Computed values

Q: What does HSE06@PBE give for the (100) facet of tetragonal O2Zr (3.6 Å film)?
A: The electron affinity is 1.99 eV.
As measured, O2Zr (phase not stated) has an electron affinity of 2.4 eV.

Task: estimate the hybrid DFT (HSE06) result for a neutral N monovacancy (V_{N}) in willemite-II N4Si3 in I-43d (28-atom cell).
Answer: theoretical widest gap near the Fermi level 2.474 eV, theoretical gap between filled and empty levels 0.000 eV, net spin moment of the cell 1 μB and largest spin moment on one atom 0.098 μB
When undoped N4Si3 (amorphous) is measured, the band gap is 5.0 eV (stoichiometric).

Task: estimate the LAK result for rhombohedral BiSbSeTe2 in R3m.
Answer: mean electron mass 0.12 m_e

Task: estimate the SevenNet-l3i5 (machine-learned potential) result for tetragonal GeHfO8Ti2 in I-4m2.
Answer: energy of formation -2.55 eV/atom

Task: estimate the vdW-DF2 result for Sr2TiNbO6 in I4/m.
Answer: density of states within about 0.4 eV of the Fermi level 0.217 states/eV per atom

Task: estimate the DFT (PBEsol) result for the (11-20) facet of hcp Cu (5.1 Å film).
Answer: work function 4.17 eV
In experiments on Cu (Fm-3m), the work function is 4.6 eV (approximate value).

Task: estimate the rev-vdW-DF2 result for a 2D sheet of monoclinic SSeSn in Cm (1 layer) (remark: doubtful).
Answer: ionization energy 6.33 eV

Task: estimate the SevenNet-l3i5+D3(BJ) (machine-learned potential) result for rhombohedral ordered ZnGa1.5Al0.5O4 in R-3m.
Answer: volume 10.3 Å³/atom